Computed values

BaSrZrS4 (space group P21/m), on the lattice of BaSrTiS4 by PBEsol (remark: without LO-TO splitting) → maximum zone-center phonon frequency (no LO-TO splitting) 426 cm⁻¹
MgHgZn2S4 (space group R3m) by MACE-MPA-0 (machine-learned potential) (remark: without LO-TO splitting) → maximum zone-center phonon frequency (no LO-TO splitting) 355 cm⁻¹